DFT results

With HSEsol, we obtain for monoclinic C28F14O6 [P2_1/c] a calculated smallest direct gap of 1.644 eV. With GW (G0W0@PBE), we obtain for CsAu [Pm-3m] (at 4 GPa) a calculated smallest direct gap of 1.634 eV. With WC, we obtain for chalcopyrite silver aluminum selenide [I-42d] (uniaxial [001] strain of +1%) a calculated smallest direct gap of 1.030 eV. In the lab, unstrained AgAlSe2 (chalcopyrite, I-42d) shows a band gap of 2.55 eV. With r²SCANh, we obtain for trigonal BiMgKI6 [P312] ((0001) biaxial strain, ε = +1%) a calculated smallest direct gap of 3.727 eV. With r²SCAN+D3(BJ), we obtain for triclinic C16H8F6O6S2 [P-1] a calculated smallest direct gap of 2.021 eV. With r2SCAN, we obtain for K2NiF4-type dicalcium silicate [I4/mmm] (pressure: 16 GPa) a calculated smallest direct gap of 5.718 eV. With HSE06, we obtain for PbBi2Te2Se2 [P2/m] (+3% uniaxial strain along [100]) a calculated smallest direct gap of 0.842 eV. With LDA, we obtain for monoclinic InBrF [C2/m] a calculated smallest direct gap of 1.868 eV. With r2SCAN, we obtain for hexagonal Sr3Sb2P [P-62m] (+2.4% [1-100]/[11-20] shear strain) a calculated smallest direct gap of 1.129 eV. With vdW-DF-C09, we obtain for ZrSnSe2S2 [P-4] (+2.4% biaxial strain in the (110) plane) a calculated smallest direct gap of 0.555 eV. With HSE06+D3(BJ), we obtain for CH3Cl3Sn [Pnma] (at 6 GPa) a calculated smallest direct gap of 4.883 eV. With mBJ, we obtain for GaO [Imm2] a calculated smallest direct gap of 3.170 eV.